Computed values

- HCHO(ads) → CH2(ads) + O(ads) on MeCp-covered Rh(111) (1.9 MeCp/nm²), lateral cell area: 1.57 nm²: rev-vdW-DF2 (remark: this method missed its lab check on clean surfaces' barriers; any barrier to entering the layer is left out) transition-state energy relative to the gas-phase reactant -0.04 eV
- the reaction CH3OH* → CH3O* + H* on Mo(110) precovered with 10.7 O per nm², 1.12 nm² cell: rev-vdW-DF2 (remark: this method missed its lab check on clean surfaces' barriers; the layer has a lower arrangement that the search missed; any barrier to entering the layer is left out) transition-state energy relative to the gas-phase reactant -0.38 eV
- the reaction SiCl3OC(CH3)(CHC(CH3)(O))* → acac* + SiCl3* on Ni/Si-terminated NiSi(010) (axes b < a < c), acac: acetylacetonate: r2SCAN+rVV10//rev-vdW-DF2 (remark: the same calculation in rev-vdW-DF2 missed its lab check; the path may rise further; only an estimate, as no saddle converged) transition-state energy relative to the gas-phase reactant -2.38 eV
- reaction Ru(PhEt)(chd)* → Ru(chd)* + PhEt* on Ru(0001) precovered with 3.8 NH per nm², 1.59 nm² cell, PhEt: ethylbenzene, chd: 1,3-cyclohexadiene: r2SCAN+rVV10//rev-vdW-DF2 (remark: the same calculation in rev-vdW-DF2 missed its lab check on clean surfaces' barriers; any barrier to entering the layer is left out) transition-state energy relative to the gas-phase reactant -0.52 eV